Calculated properties

[DFT-HSE06] amorphous indium gallium zinc oxide (In:Ga:Zn = 1:1:2 in atomic ratio) with interstitial hydrogen, 162-atom cell, configuration 4, Fermi energy at the conduction band edge, ½H2 reference (remark: a learned potential made the glass; not checked against measurements): formation energy at the most stable site (charge +1) = -1.29 eV, formation energy at the most stable site (charge -1, counting only the hydride at -1) = 0.52 eV
[HSE06 (relaxed in HSE06)] H interstitial in an amorphous In-Zn mixed oxide (In:Zn = 1:2 by moles of metal), 156-atom cell, configuration 7, Fermi energy at the conduction band edge, ½H2 reference (remark: a learned potential made the glass; not checked against measurements): formation energy at the most stable site (charge -1, counting only the hydride at -1) = 0.79 eV
[DFT-HSE06] H_i in amorphous InGaZnO4 with a low mass density of 5.24 g/cm³, 168-atom cell, configuration 4, Fermi energy at the conduction band edge, ½H2 reference (remark: a learned potential made the glass; not checked against measurements): formation energy at the most stable site (charge +1) = -0.95 eV, formation energy at the most stable site (charge -1, counting only the hydride at -1) = 0.41 eV, formation energy at the most stable site (charge -1, as a hydroxyl beside two trapped electrons) = -0.40 eV
[HISS] H interstitial in an amorphous Ga-Zn mixed oxide (Ga:Zn = 2:1 by moles of metal), 168-atom cell, configuration 6, Fermi energy at the conduction band edge, ½H2 reference (remark: a learned potential made the glass; not checked against measurements; includes a lasting rearrangement of the glass): formation energy at the most stable site (charge -1, as a hydroxyl beside two trapped electrons) = -0.11 eV
[HSE06 (relaxed in HSE06)] V_O in a-In2O3, 180-atom cell, configuration 6, Fermi energy at the conduction band edge, ½O2 reference (remark: a learned potential made the glass; not checked against measurements): formation energy at the most stable site (charge 0) = 2.41 eV
[DD-PBE0] vacant O site in amorphous In–Ga–Zn oxide (In:Ga:Zn = 4:2:3), 168-atom cell, configuration 6, Fermi energy at the conduction band edge, ½O2 reference (remark: a learned potential made the glass; not checked against measurements): formation energy at the most stable site (charge 0) = 2.43 eV
[DFT-r2SCAN] H interstitial in an amorphous Ga-Zn mixed oxide (Ga:Zn = 1:2 by moles of metal), sample-averaged, E_F = CBM, ½H2 reference (remark: a learned potential made the glass; not checked against measurements): formation energy at the most stable site (charge +1) = -0.95 eV, formation energy at the most stable site (charge -1, counting only the hydride at -1) = 0.29 eV
[HISS] interstitial H in amorphous In-Ga oxide (In:Ga = 1:1), 180-atom sample no. 7, Fermi level at the conduction band minimum, against ½H2 (remark: a learned potential made the glass; not checked against measurements): formation energy at the most stable site (charge +1) = -1.06 eV, formation energy at the most stable site (charge -1, counting only the hydride at -1) = 0.62 eV
[DD-PBE0] amorphous indium gallium zinc oxide (In:Ga:Zn = 3:1:1 in atomic ratio) with interstitial hydrogen, 168-atom cell, configuration 5, Fermi energy at the conduction band edge, ½H2 reference (remark: a learned potential made the glass; not checked against measurements): formation energy at the most stable site (charge +1) = -0.85 eV, formation energy at the most stable site (charge -1, counting only the hydride at -1) = 0.46 eV
[HSE06 (relaxed in HSE06)] amorphous indium tin zinc oxide (In:Sn:Zn = 3:1:2 in atomic ratio) with interstitial hydrogen, 145-atom cell, configuration 4, Fermi energy at the conduction band edge, ½H2 reference (remark: a learned potential made the glass; not checked against measurements): formation energy at the most stable site (charge +1) = -1.13 eV, formation energy at the most stable site (charge -1, counting only the hydride at -1) = 1.07 eV, formation energy at the most stable site (charge -1, as a hydroxyl beside two trapped electrons) = -0.10 eV
[DFT-r2SCAN] an O vacancy in amorphous Ga-Zn oxide (Ga:Zn = 5:1), mean over samples, Fermi level at the conduction band minimum, against ½O2 (remark: a learned potential made the glass; not checked against measurements): formation energy at the most stable site (charge +2) = 3.15 eV, formation energy at the most stable site (charge 0) = 2.93 eV
[HISS] an O vacancy in amorphous In-Zn oxide (In:Zn = 1:5), 150-atom sample no. 3, Fermi level at the conduction band minimum, against ½O2 (remark: a learned potential made the glass; not checked against measurements): formation energy at the most stable site (charge 0) = 3.03 eV
[DFT-r2SCAN] amorphous indium gallium zinc oxide (In:Ga:Zn = 3:1:2 in atomic ratio) with interstitial hydrogen, 168-atom cell, configuration 1, Fermi energy at the conduction band edge, ½H2 reference (remark: a learned potential made the glass; not checked against measurements): formation energy at the most stable site (charge +1) = -1.55 eV, formation energy at the most stable site (charge -1, counting only the hydride at -1) = 1.10 eV, formation energy at the most stable site (charge -1, as a hydroxyl beside two trapped electrons) = 0.86 eV
[HSE06 (relaxed in HSE06)] amorphous indium gallium zinc oxide (In:Ga:Zn = 2:1:3 in atomic ratio) with interstitial hydrogen, 162-atom cell, configuration 5, Fermi energy at the conduction band edge, ½H2 reference (remark: a learned potential made the glass; not checked against measurements): formation energy at the most stable site (charge +1) = -1.35 eV, formation energy at the most stable site (charge -1, counting only the hydride at -1) = 0.48 eV, formation energy at the most stable site (charge -1, as a hydroxyl beside two trapped electrons) = 0.25 eV
[HISS] vacant O site in amorphous In–Ga–Zn oxide (In:Ga:Zn = 10:1:1), 177-atom cell, configuration 2, Fermi energy at the conduction band edge, ½O2 reference (remark: a learned potential made the glass; not checked against measurements): formation energy at the most stable site (charge +2) = 2.05 eV, formation energy at the most stable site (charge 0) = 2.90 eV
[HISS] vacant O site in amorphous In–Ga–Zn oxide (In:Ga:Zn = 2:1:2), 161-atom cell, configuration 4, Fermi energy at the conduction band edge, ½O2 reference (remark: a learned potential made the glass; not checked against measurements; corrected for the glass's own relaxation): formation energy at the most stable site (charge +2) = 2.60 eV
[DFT-r2SCAN] H interstitial in an amorphous Ga-Zn mixed oxide (Ga:Zn = 1:5 by moles of metal), 150-atom cell, configuration 4, Fermi energy at the conduction band edge, ½H2 reference (remark: a learned potential made the glass; not checked against measurements): formation energy at the most stable site (charge +1) = -0.94 eV, formation energy at the most stable site (charge -1, counting only the hydride at -1) = 0.30 eV
[DFT-HSE06] H interstitial in an amorphous In-Zn mixed oxide (In:Zn = 1:3 by moles of metal), 153-atom cell, configuration 6, Fermi energy at the conduction band edge, ½H2 reference (remark: a learned potential made the glass; not checked against measurements; includes a lasting rearrangement of the glass): formation energy at the most stable site (charge -1, as a hydroxyl beside two trapped electrons) = 0.94 eV
[DFT-HSE06] amorphous indium gallium zinc oxide (In:Ga:Zn = 1:1:4 in atomic ratio) with interstitial hydrogen, 156-atom cell, configuration 5, Fermi energy at the conduction band edge, ½H2 reference (remark: a learned potential made the glass; not checked against measurements): formation energy at the most stable site (charge +1) = -0.98 eV, formation energy at the most stable site (charge -1, counting only the hydride at -1) = 0.63 eV
[HISS] interstitial H in amorphous In-Zn oxide (In:Zn = 1:1), 162-atom sample no. 3, Fermi level at the conduction band minimum, against ½H2 (remark: a learned potential made the glass; not checked against measurements; includes a lasting rearrangement of the glass): formation energy at the most stable site (charge -1, as a hydroxyl beside two trapped electrons) = 0.48 eV
[DFT-r2SCAN] amorphous indium gallium zinc oxide (In:Ga:Zn = 4:1:1 in atomic ratio) with interstitial hydrogen, 174-atom cell, configuration 1, Fermi energy at the conduction band edge, ½H2 reference (remark: a learned potential made the glass; not checked against measurements; the trap may ionise in a larger cell; includes a lasting rearrangement of the glass): formation energy at the most stable site (charge -1, as a hydroxyl beside two trapped electrons) = 0.43 eV
[DD-PBE0] missing oxygen atom in amorphous Ga-Zn oxide with an Ga-to-Zn atomic ratio of 1:1, 162-atom cell, configuration 7, Fermi energy at the conduction band edge, ½O2 reference (remark: a learned potential made the glass; not checked against measurements): formation energy at the most stable site (charge +2) = 4.36 eV, formation energy at the most stable site (charge 0) = 3.16 eV
[DFT-HSE06] amorphous indium gallium zinc oxide (In:Ga:Zn = 1:3:6 in atomic ratio) with interstitial hydrogen, 154-atom cell, configuration 1, Fermi energy at the conduction band edge, ½H2 reference (remark: a learned potential made the glass; not checked against measurements): formation energy at the most stable site (charge +1) = -0.88 eV, formation energy at the most stable site (charge -1, counting only the hydride at -1) = -0.17 eV, formation energy at the most stable site (charge -1, as a hydroxyl beside two trapped electrons) = -0.48 eV
[HISS] missing oxygen atom in amorphous In-Ga oxide with an In-to-Ga atomic ratio of 2:1, 180-atom cell, configuration 7, Fermi energy at the conduction band edge, ½O2 reference (remark: a learned potential made the glass; not checked against measurements): formation energy at the most stable site (charge +2) = 2.15 eV, formation energy at the most stable site (charge 0) = 2.84 eV
[HISS] amorphous indium gallium zinc oxide (In:Ga:Zn = 1:2:1 in atomic ratio) with interstitial hydrogen, 171-atom cell, configuration 7, Fermi energy at the conduction band edge, ½H2 reference (remark: a learned potential made the glass; not checked against measurements): formation energy at the most stable site (charge +1) = -0.35 eV, formation energy at the most stable site (charge -1, counting only the hydride at -1) = -0.06 eV